First-principles data

- Pt5GaSn (P4/mmm): r²SCAN density of states at the Fermi energy including spin-orbit interaction 0.48 per eV per atom
- Gd-Co-Sn compound Gd$_2$CoSn$_4$ (Amm2): r²SCAN density of states at the Fermi energy including spin-orbit interaction 0.46 per eV per atom